DFT results

reaction Mo(CH2CHCH2)Cp(CO)2* → Mo(cyclo[CCHCHCHCH])(CH2CHCH2)(CO)2* + H* on Mo(110) precovered with 1.7 CH2CHCH2 per nm², slab area 1.75 × 10⁻¹⁴ cm² per cell by harmonic transition-state theory on RPBE//rev-vdW-DF2 (remark: an adsorbed state may be short-lived; may be too fast, as any rise to the separated fragments isn't counted) => log10 of the forward rate constant in s⁻¹ (200 °C) -1.2, log10 of the forward rate constant in s⁻¹ (300 °C) 1.2, log10 of the forward rate constant in s⁻¹ (400 °C) 2.9